rev-vdW-DF2 predicts that NH2NH on CH3-precovered Ru(0001) (5.9 CH3/nm²) (supercell area of 1.02 nm²) (remark: this method missed its lab check on clean surfaces) has a formation energy relative to NH3(g) and H2(g) of 0.60 eV and an E_ads − E_ads(clean surface), positive if weaker of 0.56 eV.
PBEsol gives (Bi, H) co-doped rutile TiO2 (1 Ti-site Bi and 1 interstitial H in 16 f.u.) (lowest-energy ordering found, stress-free lattice, symmetry P1, ideal rutile axes chosen so that a ≤ b, single domain, mechanically clamped response at 0 K) (remark: the same calculation in r2SCAN+rVV10 missed its lab check; the rutile cell can't hold a distortion that may lower it; a very soft mode makes the permittivity uncertain along one axis; functionals disagree on how polar it is; the cell is polar, so this may be a frozen ferroelectric's response; undoped rutile TiO2 comes out much too soft) a smallest principal static dielectric constant ε_s,min of 152, a middle eigenvalue of ε_static of 204 and a largest eigenvalue of the static dielectric tensor of 650.
rev-vdW-DF2 gives the elementary step Ru(CH3CH(CH2)CH3)Cl3* → RuCl3* + CH3CH(CH2)CH3* over Al–Ru-terminated RuAl(110) (remark: this method missed its lab check) a barrier height from the adsorbed reactant to the transition state of 0.77 eV.
ωB97M-V/SMD//B3LYP-D4 predicts that the rupture of the Si–N linkage upon H2PO4⁻ attack on Si(OH)2F–NHSiH3 (a molecular model of silicon nitride) in aqueous media (microsolvated by 3 extra waters, 1 mol/L etchant, associative route) (remark: this method missed its lab check) has a relative free energy of the product complex (PC) at 25 °C, with the sum of the isolated reactants set to zero of -25.4 kJ mol⁻¹.